DFT results

TASK predicts that substitutional C on an O site near the amorphous SiO₂/amorphous InGaZnO₄ interface (2.5 angstroms inside the InGaZnO₄ (amorphous) from interface 2) (remark: one site in one model; one charge is only metastable; the glass itself may hold the carrier; includes a wider rearrangement of the stack; an unsure charge correction; the same calculation in HSE06 missed its lab check) has a +6/+5 trap level above the valence band edge of amorphous InGaZnO₄ of 2.65 eV.